{"compound": "Bi2Te2Se (0001) on an InGaZnO4 (11-20) substrate", "method": "r²SCAN+rVV10 with HSE06 band edges", "band offset VBM(Bi2Te2Se) − VBM(InGaZnO4) [eV]": 1.12, "band offset CBM(Bi2Te2Se) − CBM(InGaZnO4) [eV]": -1.57}
{"compound": "WO3 (001) on a monoclinic BiVO4 (010) substrate", "method": "r²SCAN+rVV10 with HSE06 band edges", "band offset VBM(WO3) − VBM(BiVO4) [eV]": -1.61, "band offset CBM(WO3) − CBM(BiVO4) [eV]": -3.08}
{"compound": "hexagonal MoTe2 (0001) on an YNiBi (110) substrate", "method": "r²SCAN+rVV10 with HSE06 band edges", "band offset VBM(MoTe2) − VBM(YNiBi) [eV]": -0.753, "band offset CBM(MoTe2) − CBM(YNiBi) [eV]": 0.237}
{"compound": "TlBiS2 (0001) on a rhombohedral Al2O3 (0001) substrate", "method": "r²SCAN+rVV10 with HSE06 band edges", "band offset VBM(TlBiS2) − VBM(Al2O3) [eV]": 3.23, "band offset CBM(TlBiS2) − CBM(Al2O3) [eV]": -4.57}